DFT-PBE gives CuInSnO₄ [#26] (remark: doubtful: it includes the strain energy of another functional's geometry) a formation energy per atom of -1.11 eV per atom.
PW91 predicts that Ga₂AlAs₃ [#8] (remark: doubtful: it includes the strain energy of another functional's geometry) has a formation energy per atom of -0.43 eV per atom.
DFT (LDA) gives Sr₂TiMnO₆ [#225] a formation energy per atom of -3.09 eV per atom.
DFT-PBEsol gives Cs₂OsBr₆ [#225] a formation energy per atom of -1.10 eV per atom.